Simulation summary

a-In2O3, O atom (bonded to 3 In; to 4 In without the defect; 3.36 Å from the defect) at an O vacancy (charge 0; the missing O was bonded to 4 In; nearest metals In at 1.8 Å, In at 2.0 Å, In at 2.6 Å, In at 3.0 Å and In at 3.7 Å) | DFT (r2SCAN) (remark: such values missed their lab check; a learned potential made the glass; it may ionize in a larger cell) | ¹⁷O C_Q: 3.31 MHz | quadrupolar asymmetry: 0.26
a-Ga2O3, O atom (bonded to 4 Ga at 1.90 to 2.10 Å), pristine structure from quench run 1 | HSE06 on r2SCAN geometries (remark: such values missed their lab check; a learned potential made the glass) | ¹⁷O C_Q: -4.47 MHz
amorphous 5:1:3 indium-gallium-zinc oxide, O atom (bonded to 4 In; 3.89 Å from the defect) at an O vacancy holding two H (charge +2; as one H on metal and a hydroxyl; the missing O was bonded to 3 In and 1 Ga; nearest metals Ga at 1.8 Å, In at 2.3 Å, In at 2.3 Å, In at 2.3 Å and In at 3.5 Å) | HSE06 on r2SCAN geometries (remark: such values missed their lab check; a learned potential made the glass) | ¹⁷O C_Q: 2.92 MHz
a-InGaZnO4 model prepared by cooling at 270 K/ps, O atom (bonded to 1 In, 2 Ga and 1 Zn; 3.26 Å from the defect) at interstitial H (charge -1; as a hydroxyl; nearest metals Ga at 2.2 Å, Ga at 2.3 Å, Ga at 2.6 Å, Zn at 2.7 Å and Ga at 2.8 Å) | LAK on r2SCAN geometries (remark: such values missed their lab check; a learned potential made the glass; metals trap two of the electrons, and in HSE06 such forms are almost never as stable as charge +1; includes a lasting rearrangement of the glass) | ¹⁷O C_Q: -3.75 MHz